Calculations on AlHCl on Ru(0001) with rev-vdW-DF2 yield a nearest-neighbour Al_ads–Ru_surf distance of 2.48 angstrom, a nearest-neighbour H_ads–Ru_surf distance of 1.68 angstrom, a d_Al–Cl of the adsorbed species of 2.10 angstrom and a d_Al–H of the adsorbed species of 1.95 angstrom. With vdW-DF2, we obtain for AlMe2(OiPr) adsorbed on bare RuAl(110) (non-dissociative adsorption, θ = 1.00 nm⁻²) (remark: at best metastable, as a reacted form is lower in r2SCAN+rVV10) a shortest interfacial Al-Ru bond, adsorbate Al to substrate Ru of 2.60 angstrom.